{"formula": "mercury bromide (HgBr3)", "sg": "C2", "xc": "HSE06", "remark": "doubtful: it relaxed to a cell whose proportions differ from the given one's by over 8%", "lowest zone-center optical phonon frequency (negative if imaginary) [cm^-1]": 14.00}
{"formula": "Al5N2P3", "sg": "Imm2", "case": "with the lattice vectors of Al5N2As3", "xc": "PET-OMat-S (machine-learned potential)", "lowest zone-center optical phonon frequency (negative if imaginary) [cm^-1]": 124.5}
{"formula": "intermetallic SrMgCu2Zn2", "sg": "P-3m1", "xc": "HSE06", "lowest zone-center optical phonon frequency (negative if imaginary) [cm^-1]": 77.77}
{"formula": "Rh3P3I5Cl", "sg": "P31m", "xc": "rVV10", "lowest zone-center optical phonon frequency (negative if imaginary) [cm^-1]": 41.08}
{"formula": "intermetallic MgScInZn", "sg": "Pmmm", "xc": "HSE06", "lowest zone-center optical phonon frequency (negative if imaginary) [cm^-1]": 91.46}
{"formula": "tungsten aluminum oxide (WAlO4)", "sg": "Cmmm", "case": "uniaxial strain ε = -1.5% along [001]", "xc": "PBEsol", "lowest zone-center optical phonon frequency (negative if imaginary) [cm^-1]": 146.6}
{"formula": "intermetallic VCo3Al2", "sg": "P4/mmm", "case": "uniaxial strain ε = +1.2% along [001]", "xc": "r2SCAN", "remark": "doubtful: the cells may be in different spin or electronic states, so their differences needn't come from the stated change", "lowest zone-center optical phonon frequency (negative if imaginary) [cm^-1]": 157.8}
{"formula": "barium platinum gold arsenide (Ba3PtAu2As3)", "sg": "R32", "xc": "PBEsol", "lowest zone-center optical phonon frequency (negative if imaginary) [cm^-1]": 60.30}